DFT results

According to r2SCAN-D4/SMD//B3LYP-D4, HF-induced splitting of GeCl(OH)2-OGeH3 (GeO2 model cluster) at its Ge–O bond under aqueous conditions (associative attack at 1 molar etchant, with 3 more water molecules included explicitly) (remark: this method missed its lab check; the change with temperature is unreliable) has a log10 of the pseudo-first-order Eyring rate constant per bond in s⁻¹ at 80 °C and 1 mol/L etchant of 6.8. According to DFT-r2SCAN, the point defect Sb_Si in beta-Si3N4 (#176) (net spin moment: 0 μB for charge -1, 1 μB for charge -2) (remark: it has rearranged away from the named sites) has a mass-weighted displacement ΔQ between charge states -1 and -2 of 2.35 amu^½ Å and a largest atom displacement on changing charge state, -1/-2 of 0.18 Å. According to RPBE//r2SCAN+rVV10, the reaction F(g) → F(surface) on Cu(111) surface carrying 13.7 adsorbed fluorine atoms per nm², with no termination before adsorption (A = 0.66 nm² per surface cell) (remark: r2SCAN+rVV10 missed its lab check; a rebuilt layer, which a real surface needn't reach) has a coverage-averaged reaction energy, 0 → this coverage of -3.26 eV. According to ωB97M-V/SMD//B3LYP-D4, the transition state in the aqueous cleavage of the As-O bond of As(OH)2-OAs(OH)2 (a cluster model of the native oxide of a III-V compound of As) by HF2⁻ (3 further explicit waters, etchant at 1 mol/L, direct path with no adduct; at this point: As-F forms, As-O breaks and H transfer) has a Wiberg bond order (WBO) of the arsenic–oxygen bond to the leaving group of 0.41, an IAO atomic charge at the As centre of 1.36 e, an IAO partial charge of the leaving oxygen atom of -0.84 e and a WBI(As–F, forming) of 0.33. According to r2SCAN+rVV10, an isolated slab with 3 metal-atom layers built from bulk antipolar Pbca HfO2 in the (211) orientation (10.0 x 5.2 x 5.0 Å reference cell for hkl, uncovered surfaces) (remark: not checked against measurements) has a specific surface energy (mean of both faces) of 1.64 J m⁻², a ΔE vs. bulk monoclinic (P21/c) of 787.0 meV per cation, a bulk energy of the parent phase with respect to monoclinic P21/c bulk of 24.0 meV per cation and an absolute difference in E_vac between the top and bottom surfaces of 0.00 eV. According to PBEsol on HSE06 geometries, Ga on N's site in wurtzite GaN (P63mc) (charge 0, spin 1, about C3v symmetry) has an integrated spin density summed over all Ga sites of 1.28 electrons and an integrated spin density summed over all N sites of 0.72 electrons. At the rev-vdW-DF2 level, Au on Ir(110) in pseudomorphic registry (remark: the same calculation in r2SCAN+rVV10 missed its lab check on wetting) shows a differential formation energy per atom of monolayer 1, unstrained bulk metal reference (wetting if negative) of -0.63 eV, a formation energy per atom of monolayer 2 relative to the unstrained bulk metal of -0.02 eV, a formation energy per atom of monolayer 3 relative to the unstrained bulk metal of -0.01 eV, a change in surface free energy from the first ML at 0 K, with the metal chemical potential set to the bulk metal of -0.96 J m⁻², an Eb per atom at 1 ML vs. free atoms (positive = bound) of 4.00 eV and an energy per film atom to move the first monolayer from on top of the substrate to just below its top layer of 1.76 eV. According to ωB97X-D3(BJ), gaseous Ru(EtCp)(CO) (name: carbonyl(ethylcyclopentadienyl)ruthenium) has a ZPVE of 4.072 eV. According to transition-state theory on optB88-vdW//r2SCAN+rVV10, the reaction [C4H9O3P]H* + MoCl5 → [C4H9O3P]MoCl4* + HCl at a full inhibitor layer of butylphosphonic acid (bound by BuPO3H2 + OH* → PC4H10O3* + H2O; 3.4 per nm²), less one molecule per cell, on amorphous SiO2 surface with an OH density of 4.1 nm⁻² (in-plane cell area 1.45 nm², pressure of the gas 10 Pa) (remark: not checked against measurements; no saddle was found; one patch of a glass that a learned potential made; the products lie above the transition state; the slab has a lower form; with estimated vibrations) has a log10 of the reaction probability per impingement at T = 400 °C of 0.0. According to ωB97M-V//ωB97X-D3(BJ), the gas-phase dissociation ZnMe(dmae)⁺ (rearranged) → Zn(dmae)⁺ + CH3 (dmae: 2-dimethylaminoethoxo) (remark: not checked against measurements) has an energy of dissociation at 0 K of 2.11 eV. According to r2SCAN-D4//ωB97X-D3(BJ), the gas-phase dissociative electron attachment e⁻ + ZnMe(SMe) → Zn(SMe) + CH3⁻ (remark: not checked against measurements) has an Eth (thermochemical, 0 K) of 3.02 eV. At the transition-state theory on HSE06-D3(BJ)//r2SCAN+rVV10 level, the reaction imidazole → N2C3H3* + H* (by N-H scission) on amorphous Al2O3 surface with an OH density of 7.2 nm⁻² (in-plane cell area 1.11 nm², pressure of the gas 10 Pa) (remark: r2SCAN+rVV10 missed its lab check on sticking probabilities; one patch of a glass that a learned potential made; the slab has a lower form; with estimated vibrations) shows a decadic logarithm of the rate coefficient in s⁻¹ for reaction out of the adsorbed state at 250 °C of -4.3. According to HSE06 on r2SCAN geometries, an O atom (bonded to 2 In and 1 Zn; 3.08 Å from the defect) at an O vacancy holding one H (charge +1; as H on metal; the missing O was bonded to 2 In and 1 Ga; nearest metals Ga at 1.7 Å, In at 2.0 Å, In at 2.4 Å, Ga at 3.3 Å and Zn at 3.8 Å) in low-density amorphous InGaZnO4 (4.75 g/cm³) (remark: such values missed their lab check; a learned potential made the glass) has a ¹⁷O quadrupolar coupling constant C_Q of 5.60 MHz. According to HISS, an O vacancy with added H near the interface of SiO2 on 4H-SiC(11-20) (0.6 Å deep in a-SiO2, measured from interface 1) (remark: one site in one model; shallow levels aren't counted; the passivant doesn't stay bonded at the defect) has a stable charge state q at EF = EV (4H-SiC) of 1 e and a stable charge state for EF at the 4H-SiC conduction band minimum of -1 e. At the harmonic transition-state theory on rev-vdW-DF2 level, the reaction SiI2OH* → SiI2* + OH* on Si-terminated tetragonal MoSi2(112) (remark: this method missed its lab check on barriers; a pose with a barely broken bond is lower; the saddle is mainly another motion than the bond's breaking) shows a log10 of the backward rate constant in site⁻¹ s⁻¹ at 300 °C and unit coverages of 9.3. According to ωB97M(2)//PBE0-D3(BJ), the gas-phase reaction Co(EtCp)2 + H2O → Co(EtCp)(OH) + EtCpH (remark: not checked against measurements; far from the other functionals; a ground state's spin is unsure) has an enthalpy change of the reaction at 298 K of 236.1 kJ mol⁻¹.